Computed values

Crystal  Space group  Case  Method  Result
orthorhombic Fe2CoPt2Ir3  Pmm2, #25  biaxially strained by -3% in the (010) plane  DFT (PBEsol)  maximum first-shell Fe–neighbour separation r_max 2.725 angstrom; strain perpendicular to the (010) plane 3.112 %
orthorhombic Si2CGe  Pmm2, #25  -  r2SCAN meta-GGA  lowest zone-center optical phonon frequency (negative if imaginary) 168.4 cm^-1